{"formula": "near-interface W_Ga plus H in an a-HfO2/a-InGaZnO4 stack", "case": "a-InGaZnO4 side of interface 1, d = 2.8 Å", "xc": "DFT-HSE06", "remark": "one site in one model; shallow levels aren't counted; includes a wider rearrangement of the stack", "stable charge across the gap of amorphous InGaZnO4 [e]": 4}